When TiAlC$_{2}$ (P4/mmm) is calculated with PBEsol, the volume is 9.8 Å³ per atom.
We ran PBEsol on TiZn$_{6}$Rh (Fm$\bar{3}$m) and found that its lowest optical phonon at the zone centre (negative if imaginary) is 92.54 cm⁻¹, its electron-phonon coupling constant λ is 0.398 and its electrons' mean free path at 300 K is 4.111 nm.
When TlMgAlCl$_{6}$ (P312) is calculated with HSE06 (remark: without LO-TO splitting), the highest zone-center phonon is 379 cm⁻¹.
When Ba2HfS2Se2 (I4/mmm) (+2.4% biaxial strain in the (001) plane) is calculated with PET-OMat-S (machine-learned potential), the lowest optical phonon at the zone centre (negative if imaginary) is 32.05 cm⁻¹.
When RbSnBr3 (R-3c) is calculated with HSE06, the formation energy is -1.31 eV per atom.
When InBiS$_{3}$ (Cmc2$_{1}$) is calculated with HSE06+D3(BJ), the formation energy is -0.61 eV per atom.
When D019 trititanium aluminide is calculated with SevenNet-l3i5 (machine-learned potential), the formation energy is -0.33 eV per atom. When it is measured, the formation enthalpy is -100.4 kJ/mol (300 K).
When CuAl$_{2}$SeTe$_{3}$ (P1) is calculated with MACE-MPA-0 (machine-learned potential), the formation energy is -0.43 eV per atom.
We ran PBEsol on SrMgOTe (P6$_{3}$mc) and found that its elastic Debye temperature is 269.6 K.
We ran OFR2 on HfTa3Ga4Sb4 (I4mm) and found that its density of states within about 0.4 eV of the Fermi level is 0.516 states/eV per atom.
We ran HSE06 on RuPd$_{2}$NiGe$_{2}$ (P$\bar{4}$m2) (+1.5% strain applied along the [001] axis) and found that its lowest optical phonon at the zone centre (negative if imaginary) is 82.51 cm⁻¹.
When Sr$_{2}$CAs$_{2}$ClBr (Cm) (-1.5% strain applied along the [010] axis) is calculated with r2SCAN, the lowest optical phonon at the zone centre (negative if imaginary) is 39.27 cm⁻¹.